Computed values

Calculations on O₃ adsorbed on the Rh(111) surface precovered with 9.9 × 10^14 CO/cm² (1.01 nm² surface supercell) with r2SCAN+rVV10//rev-vdW-DF2 (remark: the same calculation in rev-vdW-DF2 missed its lab check on clean surfaces; it may split as it lands; the slab's lower magnetic state isn't used) yield an adsorption energy ΔE_ads (exothermic negative) of -2.53 eV.
With optB88-vdW//rev-vdW-DF2, we obtain for CH₃CH₂OH on Ru(0001) with 1.9 preadsorbed MeCp ligands per nm² (1.59 nm² surface supercell) (remark: the same calculation in rev-vdW-DF2 missed its lab check on clean surfaces) an adsorption energy ΔE_ads (exothermic negative) of -0.82 eV.
Calculations on hexafluoroacetylacetone (enol) adsorbed on hydroxylated monoclinic HfO2(-111), with 2.3 terminal OH, 2.3 bridging OH and 2.3 H2O per nm² (undissociated, 0.76 molecules/nm²) with rev-vdW-DF2//r2SCAN+rVV10 (remark: not checked against measurements; at best metastable, as a reacted form is lower in r2SCAN+rVV10; a bond of the surface opens) yield an adsorbate binding energy E_b (more negative = stronger binding) of -0.49 eV.
Calculations on Si₂H₆ adsorbed on Si-terminated tetragonal MoSi₂(112) precovered with 1.8 C₆H₆ per nm² (1.65 nm² surface supercell) with RPBE//rev-vdW-DF2 (remark: the same calculation in rev-vdW-DF2 missed its lab check on clean surfaces) yield an adsorption energy ΔE_ads (exothermic negative) of 0.28 eV.
With optB88-vdW//rev-vdW-DF2, we obtain for CH₃* on Al/Rh-terminated RhAl(110) precovered with 4.0 Cl*/nm² (1.01 nm² surface supercell) (remark: the same calculation in rev-vdW-DF2 missed its lab check on clean surfaces) an adsorption energy ΔE_ads (exothermic negative) of -1.67 eV and a change in adsorbate binding energy from the clean surface (positive = weakened, negative = strengthened) of 0.16 eV.
With ωB97M-V//r2SCAN+rVV10, we obtain for pyridine adsorbed on Si(111), with one OH on each top Si atom (undissociated, 0.87 molecules/nm²) (remark: not checked against measurements; an idealized termination) an adsorbate binding energy E_b (more negative = stronger binding) of -0.64 eV.